First-principles data

We ran PBE on the (100) surface of KMgBi (P4/nmm) (12.2 Å film) and found that its CBM depth below vacuum is 3.08 eV.
We ran PBE on the (100) face of orthorhombic VNbO5 (Pmn21, No. 31) (3.7-Å-thick slab) and found that its CBM depth below vacuum is 4.67 eV.
We ran PBEsol on the (11-20) face of rhombohedral InKS2 (R-3m, No. 166) (7.8-Å-thick slab) and found that its CBM depth below vacuum is 2.83 eV.
When the (010) face of monoclinic TiSc2SiO7 (Cm, No. 8) (8.8-Å-thick slab) is calculated with PBEsol, the CBM depth below vacuum is 2.49 eV.